Computed values

Cs2RbAgF6 [Fm-3m]; HSE06; calculated direct band gap: 3.11 eV
BaAgGa2Al [I-4m2]; r2SCAN; average interband ε₂ between 800 and 2500 nm: 24
Y2Co3Ga [P63/mmc]; r2SCAN (remark: metallic, and in good metals electrons carry most of the heat); K/μ: 2.24; longitudinal elastic wave velocity (vl): 4.78 km/s; transverse sound velocity: 2.53 km/s; average sound velocity: 2.82 km/s; ΘD: 330 K; minimum lattice thermal conductivity: 0.84 W/m·K
monoclinic Sr2Bi2O5 [P2_1/c]; HSE06; calculated direct band gap: 3.17 eV; calculated E_gap with SO coupling: 2.94 eV; calculated minimum direct band gap with spin-orbit coupling: 2.99 eV
Ba2HCl3 [Ibam]; r²SCAN+rVV10; average Bader volume of Ba: 26.6 Å³; average Bader volume of H: 13.9 Å³; average Bader volume of Cl: 31.3 Å³
Bi6ZnO4(AsO4)4 [P1]; r2SCAN; E_form: -1.43 eV per atom
monoclinic Na2Rh2GeSe6 [C2/m]; r²SCAN shifted to the HSE06 gap; long-wavelength refractive index: 3.13; optical dielectric constant: 9.82; n(589 nm): 4.19; long-wavelength Δn: 0.619; birefringence at 589 nm: 1.367; direct optical absorption onset E_onset at 1 μm⁻¹: 2.07 eV
tetragonal Sr2Bi [I4/mmm]; r²SCAN+rVV10; ρλ along the worst axis: 457 ×10⁻¹⁶ Ω m²